Calculations on C on Zr's site in HfZrO4 (P-1) (an ordered alloy) with r2SCAN with HSE06 band edges (remark: a charge may not be stable) yield a zero-phonon line for hole capture in charge state -1 of 4.32 eV, a Franck–Condon shift for hole capture at charge -1 of 2.14 eV, a mean energy of the phonons coupled to hole capture by a centre of charge -1 of 93 meV, a lower-bound estimate of the Huang–Rhys parameter S for hole trapping in charge state -1 of 22.9, a classical NMP hole-capture barrier (initial charge state -1) of 0.56 eV and an emission FWHM at 300 K for hole capture in charge state -1 of 1.08 eV.